Simulation summary

Task: estimate the PBE0-D3(BJ)//ωB97X-D3(BJ) result for Br-atom loss on electron ionization of gaseous SiCl2Br (products: SiCl2⁺ + Br + 2 e⁻) (remark: not checked against measurements).
Answer: 0 K thermochemical limit for the reaction 11.79 eV

Task: estimate the ωB97M-V//ωB97X-D3(BJ) result for the gas-phase dissociative ionization e⁻ + CF3Br → CF3 + Br⁺ + 2 e⁻.
Answer: 0 K thermochemical limit for the reaction 14.69 eV

Q: What does r²SCAN-D4//ωB97X-D3(BJ) give for the gas-phase ion-pair formation e⁻ + GaMe3(C2H4) → GaMe2(C2H4)⁺ + CH3⁻ + e⁻ (remark: not checked against measurements)?
A: The 0 K thermochemical limit for the reaction is 8.57 eV.

Q: What does PBE0-D3(BJ)//ωB97X-D3(BJ) give for ion-pair production in the gas phase (e + TaFCl → TaF⁺ + Cl⁻ + e) (remark: not checked against measurements; a ground state's spin is unsure)?
A: The 0 K thermochemical limit for the reaction is 9.10 eV.

Task: estimate the ωB97M-V//ωB97X-D3(BJ) result for the gas-phase ion-pair formation e⁻ + Ti(CF3)(OMe)3 → Ti(OMe)3⁺ + CF3⁻ + e⁻ (remark: not checked against measurements).
Answer: 0 K thermochemical limit for the reaction 7.51 eV

Task: estimate the PBE0-D3(BJ)//ωB97X-D3(BJ) result for the dissociative attachment process e + HfCl3(NC4H8) → Cl + HfCl2(NC4H8)⁻ in the gas phase (ligand: pyrrolidino) (remark: not checked against measurements).
Answer: 0 K thermochemical limit for the reaction 4.55 eV

Q: What does ωB97M-V//ωB97X-D3(BJ) give for the gas-phase dissociative ionization e⁻ + SiF2(NMe2) → SiF(NMe2) + F⁺ + 2 e⁻ (remark: not checked against measurements)?
A: The 0 K thermochemical limit for the reaction is 21.74 eV.

Task: estimate the CCSD(T)//ωB97X-D3(BJ) result for the reaction GaF(NH2)(g) + e⁻ → GaF(g) + NH2⁺(g) + 2e⁻ (remark: not checked against measurements).
Answer: 0 K thermochemical limit for the reaction 12.32 eV